DFT results

Calculations on the reaction O-H* + HfCp2Cl2 → O-Hf(C5H5)Cl2* + CpH (HfCp2Cl2 = dichlorobis(cyclopentadienyl)hafnium) at a full inhibitor layer of butanethiol (bound by BuSH + OH* → C4H9S* + H2O; 3.3 per nm²) on amorphous HfO2 with 6.7 OH per 100 Å² of surface (cell footprint 1.19 nm², gas pressure set to 10 Pa) with transition-state theory on r2SCAN+rVV10 (remark: not checked against measurements; a surface atom is drawn up, over an unknown barrier; from a constrained structure, not a true saddle; one patch of a glass that a learned potential made; with estimated vibrations) yield a log10 of the prefactor of the reaction from the adsorbed state in s⁻¹ (250 °C) of 11.6 and a log10 of the rate constant of the reaction from the adsorbed state in s⁻¹ (250 °C) of -10.3.